Computed values

Vanadium incorporated on the titanium sublattice in a sheet of ordered Hf0.5Ti0.5S0.5Se1.5 (1 in 6) was studied in HSE06, where its work function φ equals 6.18 eV. the (0001) cobalt surface (R-3m, no. 166) (14.7 Å film) was studied in r2SCAN+rVV10 (remark: doubtful: it includes the strain energy of another functional's geometry), where its γ_surf equals 2.60 J m⁻². Measurements on Co (Fm-3m) find a mean surface energy of 1.95 J/m² (solid at melting point). Within HSE06, lanthanum incorporated on the calcium sublattice in CaV2O5 (calcium vanadium oxide) (Pmmn, no. 59) (1 in 4) (remark: doubtful: the run may have ended in a false, metastable or unconverged electronic or spin state) is found to have a theoretical largest gap near E_F of 2.122 eV, a theoretical energy of the lowest unoccupied state relative to the highest occupied state of 0.000 eV and a net spin magnetisation per cell of 0.000 Bohr magnetons. the (0001) 9R copper surface (12.4 Å film) was studied in HSEsol, where its theoretical band gap E_g equals 0.00 eV. Experimentally, bulk Cu (phase not stated) has a band gap of 0 eV (a metal, no gap). Within PBEsol, YZr3N4 (yttrium zirconium nitride) (Pm-3m, no. 221) is found to have a mean density of states in a window of roughly ±0.4 eV centred on E_F of 0.292 states/eV per atom. Within PBEsol, the (100) K2CdGeO4 surface (I-4, no. 82) (11.8 Å film) is found to have a VBM depth below vacuum of 5.61 eV. Rhenium incorporated on the tin sublattice in chalcopyrite cadmium tin phosphide (I-42d, no. 122) (1 in 10) was studied in PBEsol, where its net spin magnetisation per cell equals 1 Bohr magnetons and its largest local magnetic moment (spin contribution) equals 0.358 Bohr magnetons. the (001) intermetallic MgYRh surface (Pnma, no. 62) (12.7 Å film) was studied in TM (remark: doubtful: it includes the strain energy of another functional's geometry), where its γ_surf equals 1.49 J m⁻². Within HISS, the (110) surface of V4W3Cr (P4/mmm) (6.4 Å film) is found to have a theoretical band gap E_g of 0.00 eV. Within vdW-DF, scandium(III) selenide (R-3m, no. 166) is found to have a theoretical lowest direct bandgap of 1.909 eV. Experiment gives Sc2Se3 (Fddd) a band gap of 2.13 eV. Palladium at a substitutional site in germanium (P-3m1, no. 164) (1 in 36) was studied in vdW-DF-cx, where its theoretical energy of the lowest unoccupied state relative to the highest occupied state equals 0.000 eV. Within WC, CdSnCl6 (cadmium tin chloride) (R-3, no. 148) is found to have a theoretical largest gap near E_F of 1.874 eV and a theoretical energy of the lowest unoccupied state relative to the highest occupied state of 1.874 eV. the (100) intermetallic Ag4Cu3 surface (I4mm, no. 107) (7.1 Å film) was studied in HSE06 (remark: doubtful: it includes the strain energy of another functional's geometry), where its γ_surf equals 1.04 J m⁻². Within SevenNet-l3i5 (machine-learned potential), magnesium incorporated on the zinc sublattice in intermetallic FeZn2Al6 (P31m, no. 157) (1 in 12) is found to have a substitution energy E_sub of 0.57 eV. Within r2SCAN+SOC, the (010) intermetallic AuAl surface (Pnma, no. 62) (5.3 Å film) is found to have a work function φ of 4.19 eV. Within HSE12, the (110) chalcopyrite zinc tin nitride surface (I-42d, no. 122) (6.7 Å film) is found to have a theoretical band gap E_g of 1.95 eV.